Calculated properties

## Ga2B2AsBi3 in C2
LDA results
volume: 22.5 Å³/atom

## Li2CrInO4 in C2/m
PBEsol results
volume: 9.8 Å³/atom